{"compound": "aqueous cleavage of the Ga-O bond of Ga(OH)2(H2O)-OSn(OH)3 (a cluster model of an oxide of In, Ga, Zn or Sn, such as IGZO or ITO) by acid hydrolysis with H3O⁺", "system": "3 additional explicit water molecules, 1 M etchant, hydrolysis", "method": "ωB97M-V/SMD//B3LYP-D4", "remark": "this method missed its lab check; the change with temperature is unreliable; a structure keeps a stray imaginary mode; the metal has fewer neighbors than in many solids, so may react far more easily than its film; the metal may hold too few waters; ωB97M-V's barriers on metals are below measured ones; forms with a further bridge, which can be much lower, were left out", "Gibbs energy barrier at 80 °C (largest rise from the reactants or any minimum reached first) [kJ/mol]": 44.5, "log10 of the Eyring rate per bond in s⁻¹ (80 °C, 1 mol/L of etchant)": 6.3, "Gibbs energy barrier at 160 °C (largest rise from the reactants or any minimum reached first) [kJ/mol]": 44.7, "log10 of the Eyring rate per bond in s⁻¹ (160 °C, 1 mol/L of etchant)": 7.6}
{"compound": "reaction of OH⁻(aq) with the low-k SiOCH model cluster Si(CH3)(OH)2-OSiH3 that cleaves the Si–O bond", "system": "associative path, 1 extra explicit water, 1 M etchant", "method": "ωB97M-V/SMD//B3LYP-D4", "remark": "this method missed its lab check; the change with temperature is unreliable; with so few waters the barrier may be far off", "Gibbs energy barrier at 80 °C (largest rise from the reactants or any minimum reached first) [kJ/mol]": 54.1, "log10 of the Eyring rate per bond in s⁻¹ (80 °C, 1 mol/L of etchant)": 4.9}
{"compound": "Si-Si bond oxidation in an aqueous medium with HO2⁻ as the oxidant (silicon represented by a Si(SiH3)(OH)2-SiH3 cluster)", "system": "stepwise oxidative pathway, 1 M etchant, 6 added explicit waters", "method": "ωB97M-V/SMD//B3LYP-D4", "remark": "this method missed its lab check; the change with temperature is unreliable", "Gibbs energy barrier at 80 °C (largest rise from the reactants or any minimum reached first) [kJ/mol]": 33.7, "log10 of the Eyring rate per bond in s⁻¹ (80 °C, 1 mol/L of etchant)": 7.9}
{"compound": "Zr–O bond cleavage in ZrF3-OZr(OH)3 (a cluster model of ZrO2) by H2O2 in aqueous solution with the reagent's O–O bond left intact", "system": "3 extra explicit H2O, [etchant] = 1 M, incoming ligand coordinates to the metal first", "method": "ωB97M-V/SMD//B3LYP-D4", "remark": "this method missed its lab check; the change with temperature is unreliable; the metal has fewer neighbors than in many solids, so may react far more easily than its film; the metal may hold too few waters; ωB97M-V's barriers on metals are below measured ones; forms with a further bridge, which can be much lower, were left out", "Gibbs energy barrier at 80 °C (largest rise from the reactants or any minimum reached first) [kJ/mol]": 57.5, "log10 of the Eyring rate per bond in s⁻¹ (80 °C, 1 mol/L of etchant)": 4.4}
{"compound": "the aqueous cleavage of the In-N bond of InCl2(H2O)-NHIn(OH)2(H2O) (a cluster model of InN) by HF2⁻", "system": "3 further explicit waters, etchant at 1 mol/L, a path on which the metal first binds the new group", "method": "ωB97M-V/SMD//B3LYP-D4", "remark": "this method missed its lab check; the change with temperature is unreliable; the metal has fewer neighbors than in many solids, so may react far more easily than its film; the metal may hold too few waters; ωB97M-V's barriers on metals are below measured ones; forms with a further bridge, which can be much lower, were left out", "Gibbs energy barrier at 80 °C (largest rise from the reactants or any minimum reached first, even off the path) [kJ/mol]": 70.7, "log10 of the Eyring rate per bond in s⁻¹ (80 °C, 1 mol/L of etchant)": 2.4}
{"compound": "HF2⁻ attack, with NH4⁺ present, on the Si-O bond of the BSG cluster Si(OH)3-OB(OH)2 in water", "system": "reactants plus 3 explicit H2O, preformed etchant complex conc. 1 M, associative mechanism", "method": "ωB97M-V/SMD//B3LYP-D4", "remark": "this method missed its lab check; the change with temperature is unreliable", "Gibbs energy barrier at 80 °C (largest rise from the reactants or any minimum reached first) [kJ/mol]": 49.9, "log10 of the Eyring rate per bond in s⁻¹ (80 °C, 1 mol/L of preassociated etchant)": 5.5}
{"compound": "acetic acid-induced Sn–O scission in Sn(OH)3-OSn(OH)3 (a cluster mimicking SnO2) in aqueous medium", "system": "3 extra explicit H2O, [etchant] = 1 M, incoming ligand coordinates to the metal first", "method": "ωB97M-V/SMD//B3LYP-D4", "remark": "this method missed its lab check; the change with temperature is unreliable; the metal has fewer neighbors than in many solids, so may react far more easily than its film; the metal may hold too few waters; ωB97M-V's barriers on metals are below measured ones; forms with a further bridge, which can be much lower, were left out", "Gibbs energy barrier at 80 °C (largest rise from the reactants or any minimum reached first, even off the path) [kJ/mol]": 49.2}
{"compound": "the aqueous cleavage of the Ge-Ge bond of GeH2(GeH3)-GeH3 (a cluster model of germanium) by HF2⁻", "system": "no further explicit waters, etchant at 1 mol/L, direct path with no adduct", "method": "ωB97M-V/SMD//B3LYP-D4", "remark": "this method missed its lab check; the change with temperature is unreliable; with so few waters the barrier may be far off; ωB97M-V's barriers for Ge and SiGe are far above those from measured etch rates", "Gibbs energy barrier at 80 °C (largest rise from the reactants or any minimum reached first) [kJ/mol]": 137.9, "log10 of the Eyring rate per bond in s⁻¹ (80 °C, 1 mol/L of etchant)": -7.5}